* K2Se in Pnma: r2SCAN+rVV10 CBM effective mass 0.30 m0
* Sc6Co5Pt in Cmmm: r²SCAN elastic constant C11 196 GPa, elastic constant C12 66.0 GPa, elastic constant C13 63.0 GPa, elastic constant C22 195 GPa, elastic constant C23 62.4 GPa, elastic constant C33 201 GPa
* C18H10F12I2N2 in P-1: r2SCAN+rVV10 elastic constant C24 10.6 GPa, elastic constant C25 -4.7 GPa, elastic constant C26 -7.9 GPa, elastic constant C34 2.8 GPa, elastic constant C35 -4.6 GPa, elastic constant C36 -6.7 GPa
* monoclinic intermetallic Ti2PtCu in P2_1/m, No. 11: r²SCAN number of electrons in occupied 3d states per Ti atom 2.9, occupied Ti 3d band center relative to the Fermi level -1.93 eV, number of electrons in occupied 5d states per Pt atom 8.9, occupied Pt 5d band center relative to the Fermi level -4.28 eV, number of electrons in occupied 3d states per Cu atom 9.6, occupied Cu 3d band center relative to the Fermi level -3.45 eV